tetragonal BaWO4
functional: PBEsol
bulk modulus B_0: 63 GPa
lab value: bulk modulus 57 GPa

Ga4PAs2Sb [R3m, #160]
functional: GFN1-xTB (tight binding)
bulk modulus B_0: 59 GPa

cubic BaF2 [Fm-3m, #225], CaF2-type starting structure
functional: AFQMC
bulk modulus B_0: 60 GPa
lab value: bulk modulus 58.38 GPa (fluorite, single crystal, 298 K, adiabatic, from single-crystal constants, ultrasonic pulse)

MgAu2Al [P4/mmm, #123]
functional: PBEsol
bulk modulus B_0: 110 GPa

Ta7Al [Cmmm, #65]
functional: PET-OMat-S (machine-learned potential)
bulk modulus B_0: 175 GPa

Sn2CuIn [P4/mmm, #123]
functional: PBEsol
bulk modulus B_0: 62 GPa

CdAgCl3 [P-31m, #162]
functional: SevenNet-0 (machine-learned potential)
bulk modulus B_0: 15 GPa

Cu2AgAl3O6 [C2/m, #12]
functional: r2SCAN
bulk modulus B_0: 183 GPa

Mg3AuAg2 [P4/mmm, #123]
functional: HSE06
bulk modulus B_0: 69 GPa

SrRhAl4Si2 [P4/mmm]
functional: PBEsol
bulk modulus B_0: 95 GPa

HgZnS2 [Cm]
functional: Stillinger-Weber (force field)
bulk modulus B_0: 76 GPa

Nb3Mo2Co [P4/mmm]
functional: PET-OMat-S (machine-learned potential)
bulk modulus B_0: 200 GPa

InSnSb [P3m1]
functional: PBEsol
bulk modulus B_0: 42 GPa

HfRuNiZn [Pmmm, #47]
functional: PET-OMat-S (machine-learned potential)
bulk modulus B_0: 168 GPa

Mn4ZnGa3Ge4 [Amm2]
functional: MACE-MPA-0 (machine-learned potential)
bulk modulus B_0: 89 GPa

TaW2Mo3 [P4/mmm, #123]
functional: PBEsol
bulk modulus B_0: 284 GPa